F4 La2 S1(10-11) [R-3m] by r2SCAN -> surface energy 0.65 J/m²
AgCuI2 [I-42d] by r2SCAN+rVV10 -> volume 30.4 Å³ per atom